compound  space group  case  theory  remark  electron affinity (EA) [eV]
La3LuO6  P3m1  (11-20) surface plane, 7.7 Å film  PBE  -  1.33
CrOCl  -  sheet  LDA  -  5.16
Cd2PI  R3m  (11-20) surface plane, 8.7 Å film  PBEsol  -  3.95
1T-hafnium(IV) selenide  P-3m1  2D form, 4 layers  PBE0@PBE  -  4.46
CdHgSSe  R3m  (11-20) surface plane, 8.6 Å film  PBE  -  4.65
hafnium zirconate (HfZrO4)  P21/m  (010) surface plane, 3.6 Å film  PBE0@PBE  -  1.57
titanium orthosilicate (TiSiO4)  Cmmm  (100) surface plane, 6.3 Å film  PBE  -  4.64
B3 beryllium sulphide  -  (110) surface plane, 5.2 Å film  PBEsol  -  4.37
molybdenum sulfoselenide (MoSeS)  P-3m1  2D form, 1 layer  HSE06@PBE  doubtful  3.16
CaBe2CS  P3m1  (11-20) surface plane, 5.1 Å film  PBE  -  2.08
Sc4S3Se3  -  sheet  PBE  -  4.99
CdHgSeTe  P3m1  (11-20) surface, 4.4 Å film  PBEsol  -  3.25